- Si-on-C substitutional center near the interface of SiO2 with the polar basal planes of 4H-SiC, 6.4 Å beneath the SiO2-covered (0001) Si face of 4H-SiC, interface 1, site coordinated to 4 Si: TASK (remark: one site in one model; one charge is only metastable; the same calculation in HSE06 missed its lab check) ε(+2/+1) − E_VBM, 4H-SiC -0.40 eV